Simulation summary

## bare m-HfO2(-111) surface, F atom (bonded to 2 Hf of the surface) of reacted XeF2 (split into Xe (on Hf) and 2 × F (on Hf)), areal coverage of 0.76 per square nanometer
PBEsol ΔSCF on r²SCAN+rVV10 geometries results
remark: its lab check passed, but had no case like this; other products may be lower
core-level F 1s binding energy (from the vacuum level of the adsorbate-free surface, calibrated to one measured line): 690.24 eV